According to GLLB-SC, Ga2SeTe2 in Imm2 has an effective mass of electrons of 0.16 m_0.
According to DFT (LDA), RbNiO6I in P312 (external pressure of 3 GPa) has an effective mass of electrons of 1.91 m_0.
At the revTPSS level, LiTiRhPb in F-43m (remark: doubtful) shows an effective mass of electrons of 4.31 m_0.
At the optB86b-vdW+U+SOC level, Ba2CN2Cl2 in C2/m (keeping the Eu2CN2Cl2 lattice) (remark: doubtful) shows an effective mass of electrons of 1.80 m_0.
According to r2SCAN-L, Cu2SO3 in P21/c has an effective mass of electrons of 2.02 m_0.
According to v2-sregTM, orthorhombic lead monoxide has an effective mass of electrons of 0.34 m_0.
At the TASK level, yttrium orthophosphate in P6222 shows an effective mass of electrons of 0.76 m_0.
At the DFT (PBEsol) level, P3Cl14Br in I4/m (-2% [110] uniaxial strain) shows an effective mass of electrons of 0.56 m_0.
As measured, InS (Pnnm) has an electron mass of 0.4 m_e (orthorhombic). According to DFT (LDA), orthorhombic indium monosulfide has an effective mass of electrons of 0.23 m_0.
At the rev-vdW-DF2 level, chlorosilane in Cmc21 (external pressure of 1 GPa) shows an effective mass of electrons of 0.68 m_0.
According to DFT (LDA), Tl2MgBr2Cl2 in I4/mmm has an effective mass of electrons of 0.36 m_0.
According to TASK, carbon dioxide in Pbcn (external pressure of 4.5 GPa) (remark: doubtful) has an effective mass of electrons of 2.52 m_0.